First-principles data

T-phase (P42/nmc) ZrO$_{2}$ (101) film with 5 layers of metal ions and vacuum on both sides, indexed on a 3.6 × 3.6 × 5.2 Å cell, with 4 H2O taken up on each face per 45 Å² cell; one-shot HSE06 on r2SCAN+rVV10 orbitals and geometries (remark: not checked against measurements); E − E$_{ref}$ (ref.: bulk monoclinic P21/c with isolated H$_{2}$O at 0 K) 46.9 meV per cation; bulk energy of the parent phase with respect to monoclinic P21/c bulk 96.6 meV per cation